Calculated properties

CrPd2Ni (I-4m2) / TASK / density of states N(E) averaged over approximately EF ± 0.4 eV: 1.060 states/eV per atom / spin polarization ratio near the Fermi energy: -25.95 % / largest local spin magnetic moment μ_spin: 3.622 μ_B
WMoC (Pca21), +0.8% uniaxial strain parallel to [001] / r2SCAN / density of states N(E) averaged over approximately EF ± 0.4 eV: 0.502 states/eV per atom / strain-induced change in total energy: 0.949 meV atom⁻¹ / σ_uniaxial (tensile > 0): 3.134 GPa
In2GaSb3 (C2/m), Immm ordering / r2SCAN / density of states N(E) averaged over approximately EF ± 0.4 eV: 0.551 states/eV per atom
NbSn4S8Se2 (P3m1), [11-20]–[0001] shear strain: +4.5% / HSE06 / density of states N(E) averaged over approximately EF ± 0.4 eV: 0.113 states/eV per atom
RhNiAg2Al4 (Imm2) / PBEsol / density of states N(E) averaged over approximately EF ± 0.4 eV: 0.314 states/eV per atom
NbMo3Se7Te (P3m1), +2% equibiaxial strain in (0001) / LDA (remark: doubtful: the average over energy may be far from the value at the Fermi level itself, and can even change the other way) / density of states N(E) averaged over approximately EF ± 0.4 eV: 0.254 states/eV per atom
Lu4Sb2BiAs (R3m), R3m order with 20% unlike pairs / PBEsol / density of states N(E) averaged over approximately EF ± 0.4 eV: 0.182 states/eV per atom / ΔE relative to the R-3m ordered structure (40% unlike pairs): 0.650 meV atom⁻¹
TaNb3W2Mo6 (Immm) / SOGGA / density of states N(E) averaged over approximately EF ± 0.4 eV: 0.523 states/eV per atom
Mg2Si (dimagnesium silicide) (Pnma), under 8 GPa pressure / HSE06 / density of states N(E) averaged over approximately EF ± 0.4 eV: 0.117 states/eV per atom
Fe6Cu3PdIr2 (P4/mmm) / BLYP / density of states N(E) averaged over approximately EF ± 0.4 eV: 0.936 states/eV per atom / spin polarization ratio near the Fermi energy: -25.35 % / largest local spin magnetic moment μ_spin: 2.752 μ_B
Mn3GaVSe8 (R3m) / PBEsol (remark: doubtful) / density of states N(E) averaged over approximately EF ± 0.4 eV: 0.497 states/eV per atom / spin polarization ratio near the Fermi energy: -20.18 % / largest local spin magnetic moment μ_spin: 2.374 μ_B
Au6Sn2Bi3Sb (Amm2) / HSE12 / density of states N(E) averaged over approximately EF ± 0.4 eV: 0.358 states/eV per atom
NiGe2P3 (Cm) / PBEsol / density of states N(E) averaged over approximately EF ± 0.4 eV: 0.275 states/eV per atom
MnAl2Ga (P63/mmc), AFM ↑↓↑↓ / WC / density of states N(E) averaged over approximately EF ± 0.4 eV: 0.716 states/eV per atom / largest local spin magnetic moment μ_spin: 1.390 μ_B
InB5N3P3 (Cm), keeping the GaB5N3P3 lattice / r2SCAN / density of states N(E) averaged over approximately EF ± 0.4 eV: 0.151 states/eV per atom
RuW3Ni2Ag2Al8 (Fmmm) / optB86b-vdW / density of states N(E) averaged over approximately EF ± 0.4 eV: 0.442 states/eV per atom
ScCo2C (P6222), uniaxial [1-100] strain of +2.4%, laterally clamped / r2SCAN / density of states N(E) averaged over approximately EF ± 0.4 eV: 0.845 states/eV per atom / strain-induced change in total energy: 6.255 meV atom⁻¹ / σ_uniaxial (tensile > 0): 7.213 GPa
LaPdZn (Pnma), +2% uniaxial strain along [001], other dimensions held / HSE12s / density of states N(E) averaged over approximately EF ± 0.4 eV: 0.532 states/eV per atom
Co2AlIn (P-3m1), keeping the Rh2AlIn lattice / PBEsol / density of states N(E) averaged over approximately EF ± 0.4 eV: 0.814 states/eV per atom / spin polarization ratio near the Fermi energy: -9.12 % / largest local spin magnetic moment μ_spin: 0.760 μ_B
ZrNbIr10 (C2/m) / r2SCAN+SOC / density of states N(E) averaged over approximately EF ± 0.4 eV: 0.720 states/eV per atom
HfNbO4 (C2/m), keeping the HfVO4 lattice / PBEsol / density of states N(E) averaged over approximately EF ± 0.4 eV: 0.442 states/eV per atom
Ni2Mo (P63/mmc) / SCAN (remark: doubtful: the average over energy may be far from the value at the Fermi level itself, and can even change the other way) / density of states N(E) averaged over approximately EF ± 0.4 eV: 1.308 states/eV per atom
CrPd2 (Fmmm) / rSCAN / density of states N(E) averaged over approximately EF ± 0.4 eV: 0.813 states/eV per atom / largest local spin magnetic moment μ_spin: 3.281 μ_B
CaZrN2 (P4/mmm), P2/m-ordered, unlike-pair fraction 67% / HSE06 / density of states N(E) averaged over approximately EF ± 0.4 eV: 0.083 states/eV per atom
Co2Si3Ge (Pn-3m) / r2SCAN+rVV10 / density of states N(E) averaged over approximately EF ± 0.4 eV: 0.317 states/eV per atom
Sr6TaO8 (Fm-3m) / PBEsol / density of states N(E) averaged over approximately EF ± 0.4 eV: 0.310 states/eV per atom / G_VRH: 56.95 GPa / Hill-averaged Young's modulus: 140.0 GPa / C11: 166.2 GPa / C12: 46.02 GPa / C44: 54.95 GPa
γ-trititanium pentaoxide / WC (remark: doubtful: the average over energy may be far from the value at the Fermi level itself, and can even change the other way) / density of states N(E) averaged over approximately EF ± 0.4 eV: 0.718 states/eV per atom
Bi3RuTi2O9 (C2/m) / BLYP / density of states N(E) averaged over approximately EF ± 0.4 eV: 0.351 states/eV per atom
HfTiIr4Zn2 (I4mm) / PBEsol / density of states N(E) averaged over approximately EF ± 0.4 eV: 0.346 states/eV per atom / ΔE relative to the P4/mmm ordered structure (100% unlike pairs): 54.70 meV atom⁻¹
Au2Cu (Fmmm), I4mm ordering / optB88-vdW / density of states N(E) averaged over approximately EF ± 0.4 eV: 0.276 states/eV per atom
HgInGa4S8 (P-42m), keeping the HgInGa4Se8 lattice / r2SCAN / density of states N(E) averaged over approximately EF ± 0.4 eV: 0.241 states/eV per atom
YScZnIn (P-43m) / HSE06 / density of states N(E) averaged over approximately EF ± 0.4 eV: 0.484 states/eV per atom